First-principles data

We ran MACE-MPA-0+D3(BJ) (machine-learned potential) on VTiO4 (space group P21/m) (-2% uniaxial strain along [010]) and found that its volume is 16.4 Å³/atom.
We ran TPSS on TeSO6 (space group R-3) (at 4.5 GPa) and found that its volume is 9.5 Å³/atom.